{"formula": "B for Ge in plane 1 (site 6, with 1 Ti, 1 Ge and 2 Si as neighbours) at a contact of amorphous Ti0.50(Si,Ge)0.50 on Si0.5Ge0.5, wide sample 6", "xc": "r2SCAN", "extra volume due to the impurity atom [Å3]": -17.2, "residual energy after dopant removal [eV]": 0.0026, "abs(ΔV) remaining after removal of the dopant [Å3]": 2.0}
{"formula": "P substituting for Si in the amorphous Ti0.50(Si,Ge)0.50 film of a contact to Si0.5Ge0.5 (sample 2, site 3, 7 Ti and 2 Si neighbors)", "xc": "r2SCAN", "extra volume due to the impurity atom [Å3]": 2.88, "residual energy after dopant removal [eV]": 0.0043, "abs(ΔV) remaining after removal of the dopant [Å3]": 1.1}
{"formula": "Sn impurity occupying Si site 2 in layer 1 of an amorphous Ti0.50Si0.50 contact to Si (1 Ti and 4 Si neighbors, wide sample 9)", "xc": "r2SCAN", "extra volume due to the impurity atom [Å3]": 11.4, "residual energy after dopant removal [eV]": -0.047, "abs(ΔV) remaining after removal of the dopant [Å3]": 1.9}
{"formula": "selenium dopant occupying germanium site 3, surrounded by 4 Ti and 3 Si, in the film of an a-Ti0.50(Si,Ge)0.50-on-Si0.5Ge0.5 contact (wide sample 3)", "xc": "r2SCAN", "extra volume due to the impurity atom [Å3]": 8.07, "residual energy after dopant removal [eV]": 0.24, "abs(ΔV) remaining after removal of the dopant [Å3]": 1.1}
{"formula": "As for Si in plane 1 (site 1, with 1 Ti, 1 Ge and 2 Si as neighbours) at a contact of amorphous Ti0.50(Si,Ge)0.50 on Si0.5Ge0.5, sample 3", "xc": "r2SCAN", "extra volume due to the impurity atom [Å3]": 9.82, "residual energy after dopant removal [eV]": -0.0011, "abs(ΔV) remaining after removal of the dopant [Å3]": 1.4}
{"formula": "substitutional arsenic impurity at the amorphous-Ti0.50Si0.50-on-Si contact (sample 7, atomic plane 2, Si site 2, first shell of 1 Ti and 4 Si)", "xc": "r2SCAN", "extra volume due to the impurity atom [Å3]": 5.25, "residual energy after dopant removal [eV]": 0.014, "abs(ΔV) remaining after removal of the dopant [Å3]": 2.3}
{"formula": "sample 4 of the contact of amorphous Ti0.33(Si,Ge)0.67 on Si0.5Ge0.5 with Ge replaced by S at plane 4, site 3 (1 Ge and 3 Si neighbours)", "xc": "r2SCAN", "extra volume due to the impurity atom [Å3]": 1.34, "residual energy after dopant removal [eV]": 0.00068, "abs(ΔV) remaining after removal of the dopant [Å3]": 0.085}
{"formula": "substitutional Sb on Si site 1 (1 Ti and 3 Si neighbors) in the film of the amorphous Ti0.50Si0.50/Si contact (sample 4)", "xc": "r2SCAN", "extra volume due to the impurity atom [Å3]": 8.55, "residual energy after dopant removal [eV]": 9e-05, "abs(ΔV) remaining after removal of the dopant [Å3]": 0.034}
{"formula": "sample 6 of the contact of amorphous Ti0.50Si0.50 on silicon with Si replaced by B at plane 5, site 3 (4 Si neighbours)", "xc": "r2SCAN", "extra volume due to the impurity atom [Å3]": -10.5, "residual energy after dopant removal [eV]": 0.00039, "abs(ΔV) remaining after removal of the dopant [Å3]": 0.25}